## cleavage of the SiH-Si backbond by OH⁻ in water at a corner of the H-capped Si10 cage model of Si(111), extra explicit H2O: 3, etchant: 1 mol/L, pathway: direct, no adduct
ωB97M-V/SMD//B3LYP-D4 results
remark: this method missed its lab check; the change with temperature is unreliable
ΔG‡ at 80 °C (maximum rise in G from the reactants or any prior minimum): 78.3 kJ/mol
per-bond log10 TST rate (rate in s⁻¹) for 1 M etchant at T = 80 °C: 1.3

## otherwise H-passivated Si(001)-2×1 surface with non-rebonded SB steps, reaction Cl* + H* → HCl(g) (recombinative desorption) at two neighbouring atoms of a step's edge (Si-Cl and Ge-H), lateral cell area of 4.73 nm²
r2SCAN+rVV10 results
remark: this method missed its lab check on barriers; a spin crossing wasn't calculated; a state with two lone dangling bonds may have a lower, spin-polarized form; its electronic state is in doubt; no saddle was found
activation energy barrier (E_a): 2.84 eV

## amorphous InGaZnO4, Ga atom (bonded to 5 O; 3.85 Å from the defect) at an O vacancy holding one H (charge -1; as H on metal; the missing O was bonded to 3 In and 1 Zn; nearest metals Zn at 1.7 Å, In at 2.0 Å, In at 2.3 Å, In at 2.3 Å and Zn at 3.0 Å)
HSE06 on r2SCAN geometries results
remark: such values missed their lab check; a learned potential made the glass; it may ionize in a larger cell; metals trap two of the electrons, and in HSE06 such forms are almost never as stable as charge +1
quadrupole interaction constant C_Q of the ⁷¹Ga nucleus: -7.8 MHz

## the reaction MoO2Cl* → MoOCl* + O* on Si-terminated Mo3Si(110)
optB88-vdW//rev-vdW-DF2 results
remark: this method puts whole depositions too far uphill
energy change of the surface reaction, each species adsorbed on its own: 0.12 eV

## monolayer MoS2 with O_S substitutions at a density of 5.7 nm⁻², reaction S(surface) + 1/2 O2(g) → O(surface) + 1/2 S2(g), A = 1.40 nm² per surface cell
r2SCAN+rVV10 results
remark: not checked against measurements
mean energy change of the reaction on going from zero to this coverage: -0.42 eV

## a-Al2O3 with a surface OH coverage of 7.2 per nm², reaction O-H* + SiMe(NMe2)3 → O-SiMe(NMe2)2* + HNMe2 (SiMe(NMe2)3 = tris(dimethylamino)(methyl)silane), surface cell area 1.11 nm², p = 10 Pa
transition-state theory on rev-vdW-DF2//r2SCAN+rVV10 results
remark: this method missed its lab check on sticking probabilities; a higher saddle may lie on the way; one patch of a glass that a learned potential made; the slab has a lower form
activation energy for reaction out of the adsorbed state from the Arrhenius equation at 250 °C: 0.57 eV
log10 of the first-order rate constant for reaction of the adsorbed species, in s⁻¹, at 250 °C: 6.2
log10 of the reaction probability at 250 °C: -9.1

## a-In-Ga-O (cation ratio In:Ga = 1:5), In atom (bonded to 5 O at 2.09 to 2.15 Å), sample 1, generated by quenching, no defect introduced
LAK on r2SCAN geometries results
remark: such values missed their lab check, which had only other elements; a learned potential made the glass
¹¹⁵In C_Q: 124 MHz

## As dangling bond (backed by one Al, one Ga and one In) with added H near the interface of Al2O3 on As-terminated In0.5Ga0.5As(001), within In0.5Ga0.5As at 0.8 Å from interface 2, formed by Al2O3 and the lower In0.5Ga0.5As(001) surface terminated by arsenic
HSE06 hybrid DFT results
remark: one site in one model; the carrier is trapped on other atoms nearby; a lower structure may be missing; not checked against measurements
energy required to remove the H atom to a free neutral atom at fixed defect charge 0: 2.66 eV